At the r2SCAN level, the 12 O atoms (those within 4 Å of the defect) at an O vacancy holding one H (charge +1; as H on metal; the missing O was bonded to 3 In and 1 Zn; nearest metals In at 2.1 Å, In at 2.2 Å, Zn at 2.6 Å, In at 2.7 Å and Zn at 2.9 Å) in amorphous oxide with a metal composition of In:Ga:Zn = 3:1:1 (remark: not checked against measurements; a learned potential made the glass; without the cell's charged background, about 0.2 eV higher per unit of positive charge) shows an average defect-induced change in the initial-state O 1s binding energy of the same atoms of 0.07 eV. According to r2SCAN, a Zn atom (bonded to 4 O; 3.21 Å from the defect) at an O vacancy (charge 0; the missing O was bonded to 2 In and 2 Zn; nearest metals In at 1.7 Å, Zn at 1.9 Å, Zn at 2.1 Å, In at 2.9 Å and Zn at 3.2 Å) in amorphous In-Zn oxide (In:Zn = 1:5) (remark: such values missed their lab check; a learned potential made the glass; it may ionize in a larger cell) has a ⁶⁷Zn quadrupole coupling C_Q (eQV_zz/h) of 16.2 MHz and an asymmetry parameter of the nuclear quadrupole interaction of 0.76. According to optB88-vdW//rev-vdW-DF2, the reaction Al(CH3CH(CH2)CH3)3F* → Al(CH3CH(CH2)CH3)3* + F* on Al-terminated D023-ZrAl3(110) (remark: the same calculation in rev-vdW-DF2 missed its lab check; only an estimate, as no saddle converged; a reactant or product has no intact minimum) has an intrinsic activation energy of the surface step, from the adsorbed reactant of 0.81 eV. According to HSE06, Ca on Ga's site in β-Ga2O3 [C2/m] (charge +1, spin 1, on the Ga site with 6 O at a mean 2.00 Å, about C1 symmetry, nucleus: Ga with 4 O at 1.81 to 1.91 Å, 1.91 Å from the atom with the most spin) (remark: the isotropic part lacks core polarization) has a ⁶⁹Ga isotropic hyperfine coupling of -36.6 MHz and a Ga-69 dipolar hyperfine constant A_dip (A∥ = A_iso + 2A_dip) of 0.95 MHz.